{"formula": "uranium rhodium carbide (U₂RhC₂)", "sg": "I4/mmm", "case": "(001) surface, 12.3 Å thick layer", "xc": "GGA-PBEsol", "E_surf [J/m^2]": 2.27}
{"formula": "HgZn4Te5", "sg": "I-4m2", "case": "(100) surface, 4.4 Å film", "xc": "PET-MAD-S 1.6+D3(BJ) (machine-learned potential)", "E_surf [J/m^2]": 0.38}
{"formula": "Ta-Nb-Mo compound TaNb₂Mo₃", "sg": "P4/mmm", "case": "(110) surface, 6.8 Å thick layer", "xc": "SevenNet-0 (machine-learned potential)", "E_surf [J/m^2]": 2.67}
{"formula": "ordered RbAuSe₀.₅Te₀.₅", "sg": "Amm2", "case": "(010) surface, 14.0 Å thick layer", "xc": "HSE", "remark": "doubtful: the cells may differ in a second way, such as a distortion that only some of them made, so their differences needn't come from the stated change", "E_surf [J/m^2]": 0.13}
{"formula": "ordered Hf₀.₅Zr₀.₅B₂", "sg": "P6/mmm", "case": "(112̄0) surface, 9.4 Å thick layer", "xc": "HSE", "remark": "doubtful: it includes the strain energy of another functional's geometry", "E_surf [J/m^2]": 3.91}
{"formula": "L12-ordered AgCu₃", "case": "(111) surface, 4.3 Å thick layer", "xc": "GGA-PBEsol", "E_surf [J/m^2]": 1.36}
{"formula": "barium lanthanum oxide (Ba₄LaO₅)", "sg": "I4", "case": "(100) surface, 17.1 Å thick layer", "xc": "vdW-DF3-opt1", "remark": "doubtful: it includes the strain energy of another functional's geometry", "E_surf [J/m^2]": 0.74}
{"formula": "Ti-Mo compound Ti₄Mo", "sg": "P2₁/m", "case": "(001) surface, 8.0 Å thick layer", "xc": "EAM (force field)", "remark": "doubtful", "E_surf [J/m^2]": 1.48}
{"formula": "titanium niobium carbide (Ti₃Nb₂C₄)", "sg": "C2/m", "case": "(001) surface, 13.1 Å thick layer", "xc": "HSE", "remark": "doubtful: it includes the strain energy of another functional's geometry", "E_surf [J/m^2]": 2.60}
{"formula": "Ba-Mg-Ag-Ga compound BaMgAgGa", "sg": "R3m", "case": "(112̄0) surface, 9.4 Å thick layer", "xc": "r²SCAN", "remark": "doubtful: it includes the strain energy of another functional's geometry", "E_surf [J/m^2]": 0.64}
{"formula": "rock salt silver chloride", "case": "(001) surface, 13.6 Å thick layer", "xc": "r²SCAN", "E_surf [J/m^2]": 0.23}
{"formula": "magnesium tetraboride", "sg": "Pnma", "case": "(001) surface, 14.8 Å thick layer", "xc": "GGA-PBEsol", "E_surf [J/m^2]": 2.43}